{"formula": "Y₂Re₄Si₂BC", "sg": "C2/m", "xc": "DFT-PBEsol", "density [g/cm³]": 10.63, "mean distance to the nearest neighbour [Å]": 2.220, "lattice constant a [Å]": 10.89, "lattice constant b [Å]": 3.960, "lattice constant c [Å]": 7.260, "β of the conventional cell [°]": 90.84}
{"formula": "Sc₃AlGaN₅", "sg": "Cmcm", "xc": "DFT-r2SCAN", "density [g/cm³]": 4.769, "mean distance to the nearest neighbour [Å]": 2.119, "lattice constant a [Å]": 4.386, "lattice constant b [Å]": 21.84, "lattice constant c [Å]": 4.386, "mean distance from Ga to its 6 nearest neighbours [Å]": 2.203}
{"formula": "W₂MoSiGe₅", "sg": "C2", "xc": "DFT (LDA)", "density [g/cm³]": 11.00, "mean distance to the nearest neighbour [Å]": 2.589, "lattice constant a [Å]": 4.716, "lattice constant b [Å]": 8.194, "lattice constant c [Å]": 6.679, "β of the conventional cell [°]": 90.19}
{"formula": "RbKCd₂Cl₆", "sg": "P4/mmm", "xc": "DFT-PBE", "density [g/cm³]": 3.216, "mean distance to the nearest neighbour [Å]": 2.843, "mean distance from Rb to its 12 nearest neighbours [Å]": 3.727, "mean distance from K to its 12 nearest neighbours [Å]": 3.705}